Calculated properties

formula	case	theory	remark	O 1s BE shift (initial state only) vs. mean O BE of the defect-free film [eV]	initial-state ΔBE(O 1s) vs. the same atom without the defect [eV]
indium gallium oxide (amorphous, 3 In per 1 Ga)	O atom (bonded to 3 In; to 4 In without the defect; 2.63 Å from the defect) at an O vacancy (charge 0; the missing O was bonded to 4 In; nearest metals In at 1.7 Å, In at 2.2 Å, In at 2.4 Å, In at 2.8 Å and In at 3.3 Å)	r2SCAN	not checked against measurements; a learned potential made the glass; it may ionize in a larger cell; with the core hole its sign may differ	0.44	0.08